Computed values

Task: estimate the r²SCAN+rVV10 result for monoclinic B3ON2H (Cm).
Answer: density 1.92 g/cm^3, energy above the convex hull of competing phases 65 meV per atom and cohesive energy (E_coh) 6.18 eV/atom

Task: estimate the isotropic Eliashberg theory in r²SCAN result for rhombohedral Co3BeSi4 (R-3m).
Answer: T_c (iso. Eliashberg, r2SCAN) 0.2 K

Q: What does DFT (r2SCAN) give for cubic K7PuB48 (Pm-3m)?
A: The magnetic moment per atom is 0.00 μB per atom.

Task: estimate the hybrid DFT (HSE06) result for rhombohedral Y3Zr9Pt9Au3Sb16 (R3).
Answer: theoretical minimum direct band gap 1.18 eV and theoretical E_g^SOC 0.97 eV

Q: What does r²SCAN+rVV10 with the gap of HSE06, with independent particles give for tetragonal Na4In3AlTe8 (P-4) (gap: HSE06)?
A: The layer thickness d (OD = 3, λ = 193 nm) is 53 nm, the thin-film refractive index (n) at λ = 193 nm is 1.80 and the thin-film extinction coefficient (k) at λ = 193 nm is 2.02.

Q: What does rev-vdW-DF2 give for orthorhombic YSnGe (Cmcm)?
A: The average volume per atom is 23.6 Å³ per atom.

Q: What does r²SCAN+rVV10 give for LiY4Mg3 (Pmmm)?
A: The plasma frequency for light polarized along a is 3.30 eV, the plasma frequency along the b axis is 2.87 eV, the ω_p (E ∥ c) is 3.14 eV and the max. eigenvalue of the ω_p tensor is 3.30 eV.

Q: What does DFT (r2SCAN) give for cubic GdFePd6 (Fm-3m)?
A: The magnetic moment per atom is 0.36 μB per atom.

Task: estimate the DFT (r2SCAN) result for tetragonal ZnPtO2 (P42/mmc) (temperature: 300).
Answer: κ_L along c at room temperature (r2SCAN-BTE) 14.50 W m⁻¹ K⁻¹

Task: estimate the DFT (r2SCAN) result for HgAsP (P41212).
Answer: average volume per atom 25.0 Å³ per atom

Task: estimate the DFT (r2SCAN) result for rhombohedral BePtO3 (R-3c) (temperature: 300).
Answer: κ_L along c at room temperature (r2SCAN-BTE) 29.31 W m⁻¹ K⁻¹

Q: What does DFT (PBEsol) give for hexagonal CaIn9 (P63mc)?
A: The average volume per atom is 26.9 Å³ per atom.

Q: What does hybrid DFT (HSE06) give for Tl5VO5 (P1)?
A: The theoretical minimum direct band gap is 2.39 eV.

Q: What does r²SCAN+rVV10 give for orthorhombic RbPrZnS3 (Cmcm)?
A: The position of the strongest infrared absorption line is 169 cm-1, the integrated intensity of the strongest infrared band is 719 km/mol per formula unit, the total integrated infrared absorption intensity per unit volume is 12.01 km/mol per Å³, the ratio of strongest-line to total infrared intensity (I_max/I_tot) is 37 % and the maximum zone-center phonon frequency without the nonanalytic correction is 320 cm-1.

Q: What does r²SCAN+rVV10 give for rhombohedral Bi2SbAs (R3m)?
A: The density is 8.37 g/cm^3, the energy above the convex hull of competing phases is 18 meV per atom, the cohesive energy (E_coh) is 2.75 eV/atom and the N(E_F) is 0.02 per eV per atom.

Q: What does r²SCAN with independent particles and HSE06's gap, at 589 nm give for orthorhombic ZnSnO2 (Pca21)?
A: The birefringence Δn at 589 nm for a photon energy below the direct gap is 0.028 and the refractive index at 589 nm (for photon energies below the direct gap) is 2.25.

Task: estimate the r²SCAN+U result for monoclinic VMoO5F (Pc).
Answer: ΔH_f -2.16 eV/atom

Q: What does DFT (r2SCAN) give for triclinic Tl2Sb2O(PO4)2 (P1)?
A: The density is 5.06 g/cm^3 and the cohesive energy (E_coh) is 4.57 eV/atom.

Q: What does Meep, on r²SCAN with the gap of HSE06 give for Rb2Zn3Te4 (Ibam)?
A: The WGP ER (λ = 248 nm) is 51.9 dB and the TM transmittance of the wire-grid polarizer at 248 nm is 41 %.

Task: estimate the DFT (PBEsol) result for rhombohedral Ti5In2C3 (R-3m).
Answer: elastic shear modulus 115 GPa and modulus of elasticity 275 GPa

Task: estimate the DFT (PBEsol) result for orthorhombic TiV3B4 (Pmm2).
Answer: theoretical E_g 0.00 eV

Task: estimate the DFT (r2SCAN) result for cubic NiSe2 (temperature: 300) (remark: without scattering by spins).
Answer: phonon thermal conductivity κ_ph in the direction where it is highest, from the Boltzmann equation with r2SCAN at room temperature 9.23 W m⁻¹ K⁻¹, lattice contribution to the thermal conductivity at room temperature (directional average, single isotope per element, r2SCAN + BTE) 10.04 W m⁻¹ K⁻¹, a-axis lattice thermal conductivity at room temperature (r2SCAN, phonon BTE) 9.23 W m⁻¹ K⁻¹, b-axis lattice thermal conductivity at room temperature from the Boltzmann transport equation with r2SCAN 9.23 W m⁻¹ K⁻¹ and κ_L along c at room temperature (r2SCAN-BTE) 9.23 W m⁻¹ K⁻¹

Q: What does at 0 K, r²SCAN give for rhombohedral YCu3Sc2S6 (R3)?
A: The maximum r_ij^S is 4.62 pm/V, the maximum clamped EO figure of merit n³r/ε_r (ε_r in the field direction) is 10.34 pm/V and the n³r^S in the optimum orientation is 120.1 pm/V.

Task: estimate the DFT (r2SCAN) result for NiCu3Zn2 (P4/mmm).
Answer: magnetic moment per atom 0.00 μB per atom

Q: What does DFT (r2SCAN) give for rhombohedral Ba7Bi6InO21 (R-3)?
A: The incompressibility is 123 GPa.

Q: What does HSE06+D3 give for AgCu2PSe4 (I-42m)?
A: The theoretical E_g is 1.53 eV.

Q: What does r²SCAN+U give for monoclinic CsCuO(O2) (P21/c)?
A: The theoretical E_g is 1.33 eV.

Task: estimate the r²SCAN+U result for LaCr3O6 (C2/m).
Answer: density 5.10 g/cm^3 and energy above the convex hull of competing phases 49 meV per atom

Q: What does hybrid DFT (HSE06) give for tetragonal Al2SnTe (I-42d)?
A: The ΔH_f is -0.18 eV/atom.

Task: estimate the r²SCAN+rVV10 result for orthorhombic Zn4In2As3I5 (Pmm2).
Answer: density 5.21 g/cm^3, energy above the convex hull of competing phases 26 meV per atom and cohesive energy (E_coh) 2.51 eV/atom

Task: estimate the r²SCAN+rVV10 result for triclinic CrSiS3 (P-1).
Answer: maximum local magnetic moment 3.32 μ_B, saturation magnetisation μ_0M_s 0.00 T and ferromagnetic stabilization energy relative to the lowest competing magnetic order -31 meV per magnetic atom

Task: estimate the r²SCAN, intrinsic part, bands filled at 300 K result for monoclinic HfTa3C2 (Pm).
Answer: spin Hall conductivity σ_SH from the r2SCAN meta-GGA -790 ħ/e S/cm and r2SCAN spin Hall conductivity with spin polarization parallel to the spin current 274 ħ/e S/cm